DFT results

InGa$_{2}$Al$_{3}$P$_{6}$ (indium gallium aluminum phosphide) (Pm), +1.5% equibiaxial strain in (010), other strain components zero
functional: PET-OMat-S (machine-learned potential)
E$_{strained}$ − E$_{unstrained}$: 5.454 meV/atom
direction-averaged in-plane stress σ$_{ip}$ (positive for tension): 2.607 GPa